DFT results

When the elementary step MoCl₂* → MoCl* + Cl* on C-covered Mo(110) with 5.3 preadsorbed C atoms per nm² (in-plane cell area 1.12 nm²) is calculated with optB88-vdW//rev-vdW-DF2 (remark: the same calculation in rev-vdW-DF2 missed its lab check on clean surfaces' barriers; the layer has a lower arrangement that the search missed; the layer rearranges into a higher form than its reference, and a lower one may exist), the ΔΔE_TS (covered − clean, each vs. gas phase) is -0.34 eV.
When the reaction Ru(C2H5)Cp(CO)2* + O* → Ru(C2H4)Cp(CO)2* + OH* on Ru(0001) precovered with 5.0 O per nm² (1.59 nm² cell) is calculated with rev-vdW-DF2 (remark: this method missed its lab check on clean surfaces' barriers; the clean surface's cell may differ in width), the ΔΔE_TS (covered − clean, each vs. gas phase) is 1.09 eV.
We ran r2SCAN+rVV10//rev-vdW-DF2 on the bond-breaking step Rh(CH₂CHCH₂)₃* → Rh(CH₂CHCH₂)₂(CH₂CHCH)* + hydrogen adatom on rhodium (111) with a preadsorbed CH₂CHCH₂ density of 3.2 nm⁻² (in-plane cell area 1.57 nm²) (remark: the same calculation in rev-vdW-DF2 missed its lab check on clean surfaces' barriers; the slab's lower magnetic state isn't used; it binds differently on the clean surface) and found that its ΔΔE_TS (covered − clean, each vs. gas phase) is 1.19 eV.
We ran r2SCAN+rVV10//rev-vdW-DF2 on the reaction Ir(acac)(CO)2* → Ir(CH3C(O)CC(CH3)O)(CO)2* + H* on Ir(111) precovered with 5.0 O per nm² (1.61 nm² cell, acac: acetylacetonate) (remark: the same calculation in rev-vdW-DF2 missed its lab check on clean surfaces' barriers; the clean surface's cell may differ in width) and found that its ΔΔE_TS (covered − clean, each vs. gas phase) is 0.74 eV.